DFT results

Si(100)-(2×1), with one H on each dimer atom, reaction Si-H* + SiH3(NMe2) → Si-SiH3* + HNMe2 (ligand exchange on a hydrogen-ended surface), 1.18 nm² cell | rev-vdW-DF2//r²SCAN+rVV10 (remark: not checked against measurements) | E_ads before reaction (negative = bound): -0.39 eV | energy of the separated products relative to the separated reactants: 0.04 eV | reaction energy from isolated reactants to adsorbed products (before desorption): -0.23 eV | gaseous product desorption energy: 0.27 eV
amorphous SiO2 with a free OH coverage of 1.4 per nm², ligand transfer O* + POCl3 → O-POCl2* + Cl*, which hands Cl to a top Si atom (originally bonded to 4 O), 1.45 nm² cell | HSE06-D3(BJ)//r²SCAN+rVV10 (remark: not checked against measurements; one patch of a glass that a learned potential made; the site is in a strained three-membered ring; the surface is metastable, as it has a lower form) | reactant adsorption energy before reaction (negative means binding): -0.97 eV | reaction energy from the separated reactants to the product: -2.16 eV
β-Si3N4(0001) with mixed NH2 (6.0 per nm²) and NH (6.0 per nm²) termination, reaction N-H* + Ni(acac)2 → N-Ni(acac)* + Hacac (first ligand exchange), 1.50 nm² cell | rev-vdW-DF2//r²SCAN+rVV10 (remark: not checked against measurements) | reactant adsorption energy (negative if bound): -0.41 eV | overall reaction energy, from separated reactants to separated products: 1.42 eV | overall reaction energy at the best site found, separated reactants to separated products: 0.68 eV | reaction energy from separated reactants to adsorbed products, before desorption: 0.75 eV | product desorption energy: 0.66 eV
germanium (100)-(2×1) surface, dimer dangling bonds each saturated by one H, reaction Ge-H* + MgCp2 → Ge-Mg(C5H5)* + CpH (ligand exchange on a hydrogen-ended surface), 1.28 nm² cell | ωB97M-V//r²SCAN+rVV10 (remark: not checked against measurements) | reactant adsorption energy (negative if bound): -0.59 eV | overall reaction energy, from separated reactants to separated products: 0.36 eV | reaction energy from separated reactants to adsorbed products, before desorption: -0.18 eV | product desorption energy: 0.53 eV
chlorinated monoclinic HfO2(-111), with 9.2 Cl per nm², ligand transfer Cl* + Hdmae → dmae* + HCl (dmae = 2-dimethylaminoethoxide), which hands dmae to a top Hf atom (originally bonded to 4 O and 3 Cl), 1.31 nm² cell | r²SCAN+rVV10 (remark: not checked against measurements; includes the strain of a crowded layer) | reactant adsorption energy before reaction (negative means binding): -0.75 eV